Relaxed structures from a DFT study of Ga on Mg's site next to Ti on Mg's site in MgO (Fm-3m)

They can include metastable forms and reference structures, such as a clean host or a free molecule. Learned potentials proposed many of the starting structures, and made any amorphous part.

A periodic cell (GaMg78O80Ti, charge -1, net moment 2 μB), relaxed in DD-r2SCAN (33.3% exact exchange):
160
Lattice="4.1658 8.3316 -8.3316 8.3316 8.3316 4.1658 8.3316 -8.3316 4.1658" pbc="T T T"
Mg 4.183 6.251 -6.275
Mg 8.33 6.246 -6.245
O 6.265 6.25 -6.236
Mg 6.25 8.338 -6.218
O 8.331 8.334 -6.24
Mg 8.336 10.424 -6.244
O 8.252 2.147 -4.164
Mg 10.362 2.102 -4.164
Mg 4.159 4.174 -4.164
O 6.233 4.181 -4.16
Mg 8.311 4.175 -4.166
O 10.41 4.17 -4.165
Mg 12.496 4.175 -4.164
O 8.334 6.249 -4.162
Mg 10.411 6.245 -4.166
Mg 6.242 6.254 -4.16
Mg 8.333 8.333 -4.16
O 10.412 8.326 -4.168
O 8.334 10.42 -4.166
Mg 10.406 10.41 -4.168
O 10.417 12.472 -4.168
O 4.175 6.245 -4.141
O 6.274 8.338 -4.135
Mg 6.23 0.001 -2.066
Mg 10.413 0.021 -2.11
O 2.09 2.093 -2.081
Mg 4.161 2.087 -2.078
O 6.23 2.086 -2.076
Mg 8.318 2.08 -2.087
O 10.413 2.101 -2.071
Mg 12.502 2.087 -2.053
O 14.592 2.097 -2.078
O 4.164 4.167 -2.076
Mg 6.246 4.168 -2.08
O 8.329 4.168 -2.081
Mg 10.413 4.164 -2.079
O 12.5 4.169 -2.08
Mg 14.588 4.173 -2.079
Mg 8.336 6.243 -2.085
O 10.42 6.245 -2.09
Mg 12.497 6.245 -2.082
O 14.574 6.248 -2.086
O 6.254 6.251 -2.08
Mg 6.255 8.339 -2.08
O 8.343 8.334 -2.091
Mg 10.421 8.33 -2.09
O 12.497 8.324 -2.091
Mg 14.567 8.327 -2.1
Mg 8.34 10.432 -2.091
O 10.417 10.412 -2.089
Mg 12.494 10.402 -2.07
O 14.568 10.404 -2.084
Mg 16.655 10.41 -2.077
Mg 10.43 12.52 -2.093
Mg 14.574 12.489 -2.088
O 8.28 0.005 -2.05
O 12.5 12.455 -2.05
O 12.549 0.054 -1.908
O 10.414 -4.164 0.009
Mg 6.249 -2.084 0
O 8.323 -2.082 0.009
Mg 10.424 -2.069 0.012
O 2.108 0.012 0.004
Mg 4.169 0 0.008
O 6.233 -0.001 0.012
Mg 8.327 -0.002 -0.003
O 10.402 0.013 0.021
Mg 12.498 0.005 0.048
Mg 2.093 2.097 0.004
O 4.166 2.088 0.006
Mg 6.246 2.089 0.003
O 8.325 2.078 -0.006
Mg 10.414 2.081 0.003
O 12.503 2.109 0.03
Mg 14.585 2.091 0.007
Mg 4.175 4.176 0.005
O 6.248 4.163 -0.007
Mg 8.332 4.164 -0.001
O 10.42 4.165 0
Mg 12.497 4.167 0.008
O 14.584 4.169 0
Mg 16.685 4.191 -0.002
O 8.349 6.239 -0.022
Mg 10.413 6.246 -0.002
O 12.498 6.245 -0.002
Mg 14.572 6.24 0
Mg 6.265 6.26 -0.011
O 16.633 6.253 -0.002
Ti 18.917 6.423 0
Mg 8.339 8.335 -0.048
O 10.441 8.333 -0.03
Mg 12.491 8.329 -0.001
O 14.537 8.334 0.001
Ga 20.823 8.326 0.003
Mg 16.529 8.353 0
O 18.388 8.504 0.002
Mg 10.414 10.421 -0.008
O 12.49 10.411 0.009
Mg 14.553 10.438 0.002
O 8.385 8.384 1.908
O 8.338 4.12 2.049
O 6.266 6.265 1.992
O 4.169 -4.163 2.084
Mg 6.248 -4.166 2.081
O 8.332 -4.161 2.083
Mg 10.416 -4.163 2.083
O 6.246 -2.084 2.086
Mg 8.33 -2.084 2.079
O 10.412 -2.082 2.088
Mg 12.502 -2.085 2.089
Mg 6.244 -0.001 2.084
O 8.323 -0.006 2.082
Mg 10.41 0 2.083
O 12.499 0.002 2.092
O 6.246 2.077 2.082
Mg 8.33 2.068 2.065
O 10.417 2.072 2.083
Mg 12.503 2.09 2.089
O 14.589 2.093 2.082
O 4.174 4.176 2.082
Mg 6.266 4.186 2.09
Mg 10.413 4.155 2.089
O 12.506 4.169 2.085
Mg 14.588 4.174 2.081
O 16.671 4.183 2.077
Mg 8.352 6.249 2.11
O 10.433 6.247 2.073
Mg 12.496 6.246 2.085
O 14.572 6.251 2.086
Mg 16.68 6.267 2.073
Mg 10.414 8.336 2.058
O 12.492 8.332 2.088
O 18.76 6.267 2.173
O 14.579 0.012 4.144
O 16.67 2.113 4.135
O 8.343 -6.218 4.168
O 10.418 -4.159 4.168
O 8.329 -2.085 4.163
Mg 10.42 -2.083 4.166
O 12.495 -2.083 4.157
Mg 8.329 -0.01 4.16
O 10.407 -0.008 4.154
Mg 12.506 -0.004 4.166
O 8.333 2.041 4.162
Mg 10.437 2.059 4.164
O 12.514 2.071 4.164
Mg 14.589 2.081 4.162
Mg 8.353 4.035 4.164
O 10.479 4.089 4.166
Mg 12.51 4.149 4.168
O 14.584 4.17 4.164
Mg 16.671 4.178 4.156
O 8.503 5.895 4.166
Mg 10.432 6.196 4.168
O 12.5 6.245 4.17
O 12.452 0.003 6.214
O 14.582 2.101 6.239
Mg 16.668 2.086 6.222
Mg 12.517 -2.066 6.256
Mg 14.584 0.02 6.277

A periodic cell (GaMg78O80Ti, charge +2, net moment 1 μB), relaxed in r2SCAN:
160
Lattice="4.2038 8.4076 -8.4076 8.4076 8.4076 4.2038 8.4076 -8.4076 4.2038" pbc="T T T"
O 8.397 4.214 -6.306
Ti 4.203 6.294 -6.294
O 6.214 6.312 -6.312
Mg 6.333 8.448 -6.29
O 8.41 12.613 -6.302
O 8.413 2.093 -4.203
Mg 10.49 2.127 -4.208
O 2.106 4.21 -4.21
Mg 4.203 4.178 -4.178
O 6.299 4.209 -4.21
Mg 8.407 4.205 -4.201
O 10.516 4.2 -4.207
O 4.204 6.307 -4.215
Mg 6.325 6.303 -4.162
O 8.395 6.306 -4.218
Mg 10.511 6.31 -4.203
O 6.289 8.401 -4.217
Mg 8.411 8.41 -4.202
O 10.505 8.406 -4.209
O 8.406 10.509 -4.207
Mg 10.507 10.499 -4.208
O 12.611 10.506 -4.2
O 10.524 12.623 -4.196
O 12.611 14.791 -4.197
O 12.611 -0.006 -2.179
Mg 6.302 0 -2.101
O 8.426 -0.01 -2.112
Mg 10.481 0.04 -2.087
O 2.095 2.097 -2.096
Mg 4.206 2.1 -2.099
O 6.306 2.098 -2.102
Mg 8.402 2.109 -2.099
O 10.518 2.1 -2.109
Mg 12.611 2.14 -2.084
O 14.704 2.1 -2.107
O 4.202 4.204 -2.099
Mg 6.306 4.199 -2.095
O 8.406 4.205 -2.106
Mg 10.506 4.212 -2.1
O 12.61 4.201 -2.111
Mg 14.715 4.212 -2.098
O 6.301 6.307 -2.101
Mg 8.41 6.305 -2.101
O 10.505 6.306 -2.105
Mg 12.61 6.31 -2.101
O 14.715 6.306 -2.097
O 8.402 8.407 -2.109
Mg 10.508 8.403 -2.107
O 12.608 8.404 -2.099
Mg 14.709 8.403 -2.102
O 16.824 8.407 -2.088
Mg 8.403 10.506 -2.106
O 10.511 10.508 -2.103
Mg 12.61 10.48 -2.1
O 14.709 10.508 -2.099
Mg 10.488 12.569 -2.1
O 12.61 12.623 -2.103
Mg 14.733 12.569 -2.098
Mg 6.309 -2.102 0
O 8.421 -2.101 -0.012
Mg 10.49 -2.104 0.042
O 2.018 -0.003 0.005
Mg 4.231 0.003 -0.002
O 6.31 -0.003 -0.002
Mg 8.406 0.003 0.004
O 10.527 -0.007 -0.013
Mg 12.611 0.02 0.044
Mg 2.12 2.127 -0.003
O 4.196 2.091 0.003
Mg 6.309 2.102 0
O 8.412 2.099 -0.003
Mg 10.507 2.11 0.006
O 12.611 2.095 -0.007
Mg 14.715 2.112 0.007
Mg 4.206 4.205 0.004
O 6.307 4.203 0.002
Mg 8.407 4.2 -0.005
O 10.508 4.205 0
Mg 12.61 4.211 0.003
O 14.713 4.207 0.002
Mg 16.811 4.201 -0.002
Mg 6.304 6.303 -0.002
O 8.406 6.315 0.004
Mg 10.511 6.304 -0.007
O 12.606 6.306 0.002
Mg 14.706 6.305 -0.001
O 16.833 6.316 0.012
Mg 18.889 6.29 -0.039
Mg 8.406 8.409 -0.03
O 10.496 8.408 0.006
Mg 12.61 8.403 -0.001
O 14.71 8.406 0.005
Mg 16.787 8.41 -0.002
O 18.999 8.405 0.004
Mg 10.509 10.505 0
O 12.608 10.507 0
Mg 14.71 10.503 0.005
Mg 6.306 -4.2 2.099
O 8.409 -4.207 2.109
Mg 10.51 -4.204 2.107
Mg 4.231 -2.103 2.103
O 6.308 -2.101 2.098
Mg 8.406 -2.097 2.107
O 10.515 -2.102 2.104
Mg 12.611 -2.104 2.13
O 4.185 -0.01 2.09
Mg 6.313 0.001 2.102
O 8.413 -0.002 2.098
Mg 10.508 0.003 2.113
O 12.613 -0.002 2.107
Mg 14.713 0.004 2.108
Mg 4.21 2.109 2.104
O 6.305 2.1 2.102
Mg 8.408 2.094 2.098
O 10.51 2.102 2.103
Mg 12.611 2.107 2.11
O 14.713 2.103 2.102
Mg 6.304 4.196 2.095
O 8.407 4.211 2.111
Mg 10.511 4.198 2.095
O 12.607 4.207 2.106
Mg 14.709 4.204 2.102
O 16.826 4.215 2.101
O 6.315 6.312 2.107
Mg 8.407 6.288 2.066
O 10.498 6.312 2.106
Mg 12.614 6.304 2.095
O 14.71 6.308 2.105
Mg 16.788 6.304 2.103
O 19.008 6.312 2.096
Mg 10.527 8.411 2.079
O 12.601 8.406 2.114
O 8.406 8.409 2.173
O 8.407 -6.375 4.204
Mg 8.407 -4.172 4.204
O 10.501 -4.209 4.206
O 8.408 -2.099 4.203
Mg 10.509 -2.098 4.21
O 12.613 -2.102 4.211
Mg 8.407 -0.004 4.204
O 10.512 0 4.208
Mg 12.608 0.001 4.207
O 14.722 0.002 4.211
Mg 10.51 2.092 4.202
O 12.61 2.104 4.21
Mg 14.71 2.107 4.201
O 16.815 2.096 4.207
Mg 8.407 4.159 4.186
O 10.493 4.216 4.213
Mg 12.614 4.2 4.202
O 14.714 4.208 4.205
Mg 16.813 4.205 4.203
Mg 10.536 6.29 4.165
O 12.592 6.316 4.215
Mg 12.605 -2.104 6.301
Mg 14.694 0.005 6.283
Mg 12.611 2.099 6.304
O 14.718 2.1 6.312
Mg 16.814 2.127 6.282
Ga 16.814 0.034 8.375

A periodic cell (GaMg78O80Ti, charge +1, net moment 2 μB), relaxed in r2SCAN:
160
Lattice="4.2038 8.4076 -8.4076 8.4076 8.4076 4.2038 8.4076 -8.4076 4.2038" pbc="T T T"
Mg 4.217 6.292 -6.276
O 6.3 6.312 -6.31
Mg 8.409 6.304 -6.303
Mg 6.323 8.411 -6.289
O 8.412 2.098 -4.204
Mg 10.496 2.139 -4.204
O 2.102 4.201 -4.202
Mg 4.202 4.2 -4.201
O 6.302 4.205 -4.206
Mg 8.403 4.208 -4.204
O 10.518 4.203 -4.204
O 4.205 6.315 -4.207
Mg 6.308 6.303 -4.198
O 8.405 6.305 -4.206
Mg 10.508 6.309 -4.204
O 6.293 8.405 -4.21
Mg 8.406 8.404 -4.203
O 10.507 8.401 -4.206
O 8.396 10.494 -4.206
Mg 10.505 10.482 -4.204
O 10.502 12.518 -4.204
Mg 12.597 12.575 -4.203
O 12.614 0.005 -2.169
O 8.418 -0.002 -2.115
Mg 10.497 0.012 -2.087
O 2.098 2.099 -2.097
Mg 4.207 2.105 -2.105
O 6.307 2.1 -2.103
Mg 8.406 2.107 -2.101
O 10.516 2.108 -2.101
Mg 12.612 2.124 -2.083
O 14.708 2.098 -2.107
O 4.203 4.204 -2.101
Mg 6.305 4.202 -2.102
O 8.408 4.205 -2.103
Mg 10.507 4.21 -2.097
O 12.611 4.201 -2.109
Mg 14.714 4.206 -2.098
O 6.305 6.307 -2.102
Mg 8.408 6.305 -2.105
O 10.508 6.305 -2.101
Mg 12.61 6.309 -2.102
O 14.71 6.305 -2.103
O 8.404 8.405 -2.105
Mg 10.509 8.404 -2.102
O 12.609 8.404 -2.099
Mg 14.708 8.408 -2.101
O 16.825 8.405 -2.087
Mg 8.407 10.506 -2.105
O 10.508 10.497 -2.094
Mg 12.609 10.502 -2.101
O 14.713 10.509 -2.1
Mg 10.505 12.596 -2.104
O 12.608 12.62 -2.114
Mg 14.713 12.608 -2.101
Mg 6.305 -2.103 0.002
O 8.408 -2.102 0.001
Mg 10.507 -2.104 0.013
O 2.037 0.01 0
Mg 4.229 0.002 -0.001
O 6.311 -0.002 -0.005
Mg 8.409 0.001 0.003
O 10.52 0.003 -0.004
Mg 12.61 0.002 0.027
Mg 2.124 2.126 0
O 4.199 2.094 -0.001
Mg 6.31 2.1 -0.001
O 8.41 2.101 -0.001
Mg 10.507 2.106 0.005
O 12.61 2.094 -0.004
Mg 14.712 2.101 0.004
Mg 4.209 4.205 -0.001
O 6.307 4.201 0
Mg 8.405 4.201 -0.002
O 10.507 4.206 0.004
Mg 12.609 4.205 0.005
O 14.706 4.198 0
Mg 16.811 4.184 0.001
Mg 6.304 6.303 -0.012
O 8.409 6.315 0.005
Mg 10.513 6.304 -0.003
O 12.607 6.305 0.002
Mg 14.698 6.301 0.001
O 16.777 6.298 0.001
Ti 18.904 6.301 0.001
Mg 8.407 8.41 -0.024
O 10.499 8.406 0.009
Mg 12.611 8.408 -0.002
O 14.708 8.408 0.002
Mg 16.794 8.409 0
O 19.02 8.493 0.001
Mg 10.511 10.51 -0.002
O 12.609 10.509 0
Mg 14.71 10.511 0
O 4.202 -4.202 2.101
Mg 6.304 -4.198 2.097
O 8.409 -4.207 2.11
Mg 10.513 -4.201 2.1
O 6.304 -2.102 2.1
Mg 8.407 -2.098 2.102
O 10.511 -2.102 2.103
Mg 12.611 -2.102 2.106
O 4.196 -0.003 2.09
Mg 6.309 -0.004 2.1
O 8.411 -0.003 2.1
Mg 10.509 0.001 2.107
O 12.613 0.001 2.108
Mg 14.712 0.001 2.103
Mg 4.207 2.1 2.104
O 6.305 2.089 2.093
Mg 8.407 2.094 2.103
O 10.509 2.103 2.104
Mg 12.61 2.103 2.107
O 14.711 2.101 2.104
O 4.204 4.204 2.101
Mg 6.303 4.188 2.104
O 8.405 4.213 2.115
Mg 10.51 4.2 2.104
O 12.608 4.204 2.106
Mg 14.71 4.201 2.102
O 16.815 4.203 2.102
O 6.312 6.311 2.069
Mg 8.421 6.292 2.073
O 10.504 6.313 2.109
Mg 12.612 6.304 2.101
O 14.709 6.306 2.104
Mg 16.796 6.302 2.12
O 18.923 6.312 2.136
Mg 10.527 8.412 2.086
O 12.604 8.408 2.111
Mg 14.712 8.409 2.1
O 8.41 8.413 2.17
Ga 8.421 -8.375 4.204
O 8.422 -6.354 4.204
Mg 8.411 -4.176 4.204
O 10.505 -4.206 4.204
O 8.408 -2.1 4.203
Mg 10.509 -2.098 4.202
O 12.611 -2.101 4.204
Mg 8.409 -0.003 4.204
O 10.514 -0.002 4.208
Mg 12.61 0.002 4.204
O 14.722 0.004 4.211
O 8.412 2.088 4.205
Mg 10.509 2.097 4.206
O 12.61 2.102 4.208
Mg 14.711 2.107 4.201
O 16.815 2.094 4.21
O 10.495 4.212 4.205
Mg 12.611 4.202 4.205
O 14.713 4.206 4.204
Mg 16.816 4.205 4.202
Mg 10.53 6.293 4.205
O 12.603 6.316 4.204
O 8.433 6.407 4.205
Mg 12.592 -2.105 6.289
Mg 14.7 0.012 6.292
Mg 12.609 2.107 6.305
O 14.719 2.108 6.306
Mg 16.817 2.125 6.287

A periodic cell (GaMg78O80Ti, charge -1, net moment 2 μB), relaxed in r2SCAN:
160
Lattice="4.2038 8.4076 -8.4076 8.4076 8.4076 4.2038 8.4076 -8.4076 4.2038" pbc="T T T"
Mg 4.218 6.308 -6.328
O 6.321 6.307 -6.293
Mg 8.406 6.304 -6.302
Mg 6.303 8.412 -6.282
O 8.409 8.409 -6.296
Mg 8.411 10.518 -6.302
Mg 10.464 2.123 -4.202
O 8.333 2.163 -4.203
Mg 4.197 4.211 -4.201
O 6.291 4.218 -4.198
Mg 8.389 4.213 -4.204
O 10.503 4.211 -4.203
Mg 12.61 4.216 -4.202
O 4.212 6.301 -4.178
Mg 6.299 6.311 -4.199
O 8.409 6.306 -4.2
Mg 10.506 6.303 -4.204
O 6.33 8.414 -4.174
Mg 8.408 8.409 -4.199
O 10.508 8.403 -4.205
O 8.411 10.516 -4.204
Mg 10.502 10.506 -4.206
O 10.514 12.592 -4.206
Mg 6.289 0.001 -2.086
O 8.36 0.005 -2.07
Mg 10.508 0.018 -2.124
O 2.107 2.109 -2.099
Mg 4.198 2.104 -2.096
O 6.289 2.105 -2.095
Mg 8.395 2.1 -2.106
O 10.507 2.119 -2.09
Mg 12.614 2.102 -2.079
O 14.723 2.113 -2.098
O 4.201 4.204 -2.095
Mg 6.303 4.205 -2.099
O 8.405 4.206 -2.101
Mg 10.508 4.203 -2.098
O 12.614 4.209 -2.098
Mg 14.72 4.21 -2.099
O 6.311 6.308 -2.1
Mg 8.412 6.3 -2.104
O 10.515 6.303 -2.109
Mg 12.611 6.303 -2.101
O 14.708 6.306 -2.105
Mg 6.312 8.415 -2.1
O 8.419 8.411 -2.111
Mg 10.517 8.407 -2.108
O 12.612 8.401 -2.11
Mg 14.701 8.404 -2.118
Mg 8.416 10.527 -2.11
O 10.512 10.508 -2.108
Mg 12.608 10.499 -2.089
O 14.703 10.5 -2.103
Mg 16.808 10.506 -2.096
Mg 10.525 12.635 -2.113
O 12.614 12.572 -2.07
Mg 14.708 12.604 -2.107
O 12.656 0.047 -1.925
O 10.509 -4.203 0.009
Mg 6.307 -2.104 -0.001
O 8.4 -2.101 0.009
Mg 10.518 -2.09 0.013
O 2.144 0.004 0.004
Mg 4.21 -0.001 0.008
O 6.293 0 0.012
Mg 8.403 -0.002 -0.002
O 10.496 0.012 0.022
Mg 12.612 0.005 0.05
Mg 2.104 2.107 0.004
O 4.204 2.107 0.006
Mg 6.303 2.108 0.003
O 8.401 2.097 -0.006
Mg 10.51 2.1 0.003
O 12.616 2.127 0.029
Mg 14.718 2.11 0.006
Mg 4.211 4.212 0.005
O 6.304 4.201 -0.007
Mg 8.408 4.202 -0.001
O 10.515 4.203 0
Mg 12.612 4.205 0.007
O 14.718 4.208 0
Mg 16.838 4.231 -0.002
Mg 6.32 6.316 -0.012
O 8.424 6.295 -0.023
Mg 10.509 6.304 -0.002
O 12.612 6.303 -0.002
Mg 14.706 6.298 0
O 16.792 6.313 -0.002
Ti 19.09 6.481 -0.001
Mg 8.415 8.411 -0.049
O 10.535 8.409 -0.029
Mg 12.605 8.406 0
O 14.674 8.41 0
Mg 16.69 8.429 0
Ga 20.986 8.375 0.002
O 18.573 8.578 0.002
Mg 10.508 10.515 -0.006
O 12.605 10.506 0.009
Mg 14.688 10.532 0.002
O 8.454 8.453 1.925
O 6.319 6.318 2.012
O 4.207 -4.201 2.103
Mg 6.306 -4.204 2.1
O 8.408 -4.198 2.101
Mg 10.509 -4.202 2.103
O 6.303 -2.102 2.105
Mg 8.406 -2.103 2.099
O 10.507 -2.101 2.107
Mg 12.615 -2.105 2.108
Mg 6.301 -0.001 2.104
O 8.399 -0.005 2.102
Mg 10.504 0.001 2.103
O 12.612 0.002 2.111
O 6.303 2.097 2.102
Mg 8.406 2.089 2.084
O 10.512 2.092 2.102
Mg 12.617 2.11 2.108
O 14.722 2.112 2.1
O 4.212 4.214 2.102
Mg 6.321 4.225 2.109
O 8.413 4.161 2.069
Mg 10.509 4.194 2.107
O 12.62 4.208 2.103
Mg 14.722 4.212 2.099
O 16.823 4.22 2.095
Mg 8.425 6.305 2.124
O 10.527 6.304 2.092
Mg 12.611 6.304 2.103
O 14.707 6.308 2.104
Mg 16.833 6.324 2.091
Mg 10.506 8.41 2.084
O 12.608 8.407 2.105
O 18.928 6.321 2.192
O 8.411 -6.259 4.206
O 10.513 -4.197 4.206
O 8.406 -2.103 4.202
Mg 10.516 -2.102 4.204
O 12.609 -2.102 4.195
Mg 8.405 -0.008 4.198
O 10.503 -0.007 4.193
Mg 12.62 -0.003 4.203
O 14.711 0.011 4.181
O 8.409 2.065 4.2
Mg 10.531 2.081 4.203
O 12.627 2.091 4.201
Mg 14.722 2.101 4.2
O 16.821 2.13 4.174
Mg 8.428 4.081 4.202
O 10.571 4.133 4.204
Mg 12.624 4.189 4.206
O 14.717 4.208 4.201
Mg 16.823 4.215 4.195
O 8.577 5.965 4.203
Mg 10.53 6.26 4.205
O 12.618 6.3 4.208
Mg 12.632 -2.086 6.314
O 12.57 0.004 6.272
Mg 14.716 0.016 6.329
O 14.714 2.119 6.296
Mg 16.818 2.102 6.286
